Calculated properties

## Au5Ta in P4/mmm, No. 123, under uniaxial strain of -0.75% in the [100] direction
PET-OMat-S (machine-learned potential) results
cell volume per atom: 17.9 Å^3/atom

## Ru2TiTa in Pmma, No. 51, +1% (010) biaxial strain
DFT-PBEsol results
cell volume per atom: 15.2 Å^3/atom

## Hg4Cd2Se3S3 in P1, No. 1, +2% (010) biaxial strain
DFT-PBEsol results
cell volume per atom: 27.4 Å^3/atom

## ZnAu5 in P-62m, No. 189, under uniaxial strain of -1% in the [0001] direction
DFT-r2SCAN results
cell volume per atom: 17.0 Å^3/atom

## ScTi2FeO6 in R3
DFT-r2SCAN results
cell volume per atom: 10.7 Å^3/atom

## Al2InLuO6 in P4/mmm, No. 123
DFT-PBEsol results
cell volume per atom: 9.8 Å^3/atom

## TiTaSi4 in P2/c, No. 13, -1.5% (100) biaxial strain
DFT-r2SCAN results
cell volume per atom: 13.9 Å^3/atom

## Ag2Mn3Ru in Pm, No. 6
PET-OMat-S (machine-learned potential) results
remark: doubtful
cell volume per atom: 15.5 Å^3/atom